DFT results

[rev-vdW-DF2] GeZnSeTe [P-6m2]: cell volume per atom = 30.4 Å³ per atom
[LDA] Ti2CN [R-3m] (remark: doubtful: it includes the strain energy of another functional's geometry): E_form = -1.58 eV/atom
[MACE-MPA-0 (machine-learned potential)] titanium tantalum aluminum carbide TiTaAlC [P-3m1], P-3m1-ordered, unlike-pair fraction 17%: relative energy vs. the P-3m1 ordering with 0% heteroatomic pairs = -4.396 meV atom⁻¹
[AM05] platinum palladium nickel germanide PtPd2NiGe4 [Pm] (remark: doubtful: it includes the strain energy of another functional's geometry): E_form = -0.46 eV/atom